HSE06 gives Nd(NO3)(OH)2 (P-1) (remark: 4f levels left out) a calculated minimum direct energy gap of 5.55 eV.
r2SCAN predicts that Be3GePN5 (P1, triclinic) has a magnetic moment per atom of 0.00 Bohr magnetons per atom.
r2SCAN gives MgWO4 (Cmmm) a modulus of rigidity (G) of 85 GPa and a tensile modulus of 217 GPa.
r2SCAN predicts that Hg2VO3 (C2/m, monoclinic) has a formation enthalpy of -1.56 eV atom⁻¹.
r2SCAN predicts that AlTaO4 (I41/a) has a density ρ of 7.86 g/cm^3, an energy relative to competing phases of 58 meV per atom and a cohesive energy of 6.95 eV atom⁻¹. As measured, AlTaO4 (alumotantite, Pbcn) has a density of 7.47 g/cm³.
r2SCAN predicts that Ti4N5 (I4/m) has a magnetic moment per atom of 0.00 Bohr magnetons per atom.
r2SCAN predicts that Li2TaNbO4 (Pmma, orthorhombic) has a volume of 9.5 Å³/atom.
r2SCAN predicts that Ti4In2B2C (R-3m) has a volume of 13.8 Å³/atom.
HSE06 gives ZnGa4P4S (R3m) a calculated energy band gap of 2.05 eV.
r2SCAN+rVV10 gives BaSrSi(111) surface (F-43m, cubic) a specific surface energy of 0.46 J/m2.
optB86b-vdW gives NbF4 (I4/mmm) a magnetic moment per atom of 0.00 Bohr magnetons per atom.
G₀W₀@r2SCAN, with spin-orbit coupling where it matters, averaged at 300 K, over all directions predicts that 4H-SiC has an average effective mass of holes in one-shot GW of 1.24 m_e. As measured, it has a hole mass of 1 m_e (4H, 300 K).
Meep, on r2SCAN with the gap of HSE06 predicts that GeSe2 (I-42d, tetragonal) has a flat-lens zone efficiency at λ = 532 nm of 80 %.
Boltzmann equation in PET-MAD, on a structure that the potential relaxed and DFT didn't predicts that KB5C (P4mm) (temperature: 300) has a wave-like tunneling fraction of κ_L at 300 K from the Boltzmann transport equation with a machine learning potential of 0.78 %, a relative contribution of four-phonon processes to the scattering of heat-carrying modes at 300 K, from the Boltzmann transport equation with a machine-learned potential of 4.3 %, a phonon mean free path at 50% cumulative lattice thermal conductivity at 300 K (BTE, machine-learning potential) of 65.6 nm, a lattice contribution to the a-axis thermal conductivity at 300 K (MLFF + BTE) of 38.92 W/m-K, a lattice thermal conductivity κ_b at 300 K from BTE calculations with an ML potential of 38.92 W/m-K and a κ_L along c at 300 K (MLIP-BTE) of 43.61 W/m-K.
r2SCAN gives Cs2Li2HfO4 (Cmce, orthorhombic) a largest eigenvalue of κ_lat (r2SCAN, phonon BTE, T = 300 K) of 0.81 W/m-K.
r2SCAN+U predicts that La2FeInO6 (C2/m, monoclinic) has a calculated energy band gap of 2.54 eV.
r2SCAN predicts that Zn4SiO6 (P21, monoclinic) has a calculated energy band gap of 2.39 eV.
r2SCAN gives Zr2Si3(114) surface (I-4m2, tetragonal) a WF of 4.04 eV.
r2SCAN predicts that Co4IrPt (P4/mmm) has a bulk modulus K of 226 GPa.
r2SCAN gives MnHg2In4Sn2 (P2/m, monoclinic) a volume of 25.4 Å³/atom.
r2SCAN predicts that Sc8O7 (P-3m1) has a density ρ of 4.40 g/cm^3, an energy relative to competing phases of 79 meV per atom, a cohesive energy of 6.40 eV atom⁻¹ and a N(E_F) of 0.43 per eV per atom.
r2SCAN gives ZnSeS2 (Ama2, orthorhombic) a magnetic moment per atom of 0.00 Bohr magnetons per atom.
PBEsol gives TiSiAs (P4/nmm, tetragonal) a magnetic moment per atom of 0.00 Bohr magnetons per atom.
HSE06 gives Gd2WO6 (P212121) a κ-weighted median phonon MFP (HSE06, BTE, 300 K) of 45.4 nm and a fraction of the scattering of heat-carrying phonons arising from four-phonon (4ph) processes in an HSE06 Boltzmann transport calculation at 300 K of 3.8 %.
the Boltzmann equation for a metal (on r2SCAN's electron-phonon coupling, with PBEsol's spin-orbit correction) gives TaMo3 (P4/mmm) (spin-orbit: if heavy) a ρ_ph(300 K) of 4.94 uOhm cm, a maximum-to-minimum directional resistivity ratio from r2SCAN with any spin-orbit coupling correction of 1.04, an electron MFP at 300 K (r²SCAN, incl. SOC correction if any) of 19.9 nm, a Drude momentum relaxation time of electrons at 300 K in r2SCAN, with any spin-orbit coupling correction included of 20.0 fs and a r2SCAN square-wire resistivity ρ (w = 8 nm, T = 300 K, any SOC correction included) of 15.7 uOhm cm.
r2SCAN+rVV10 gives ZnSnSe3 (I-42d, tetragonal) a formation enthalpy of -0.56 eV atom⁻¹.
DD-r2SCANH with spin-orbit coupling predicts that CsRu(CN)3 (I-43m, cubic) has a calculated energy band gap of 4.98 eV.
r2SCAN+U gives CrO2 (Pbcn) a modulus of rigidity (G) of 125 GPa and a tensile modulus of 317 GPa.
r2SCAN+U gives LuCu6Ta7O22(11-1) surface (C2, monoclinic) (remark: perhaps lowered by a distortion) a specific surface energy of 1.20 J/m2.
HSE06 gives Mg6NiO8 (Fm-3m) a formation enthalpy of -2.43 eV atom⁻¹.
r2SCAN gives Ho3N2 (P-3m1) a phonon-limited resistivity at 300 K along the most conductive direction (r2SCAN) of 18.17 uOhm cm.
r2SCAN+rVV10 gives Cs2Au3 (Immm, orthorhombic) a volume of 35.0 Å³/atom.